Calculated properties

## NbMo3C2N2 (No. 187)
DFT-PBEsol results
near-Fermi-level density of states (DOS, window half-width ≈ 0.4 eV): 0.262 states/eV per atom